Simulation summary

## Co3Si5Zn (space group P3m1, trigonal)
PBE results
lowest q = 0 optical phonon frequency ν_opt (minus sign if imaginary): 88.92 cm^-1